Calculated properties

TiMoS₂Se₂ (space group P3m1), Se_S⁰ (next to 3 Ti), 24-atom cell, from the pure elements; PBE+D3(BJ); formation energy 0.55 eV